orthorhombic Cu₃Si (Imm2) | DFT (r2SCAN) | E_f: 0.0 eV/atom; vs lab value: Cu3Si (phase not stated): formation enthalpy -13.6 kJ/mol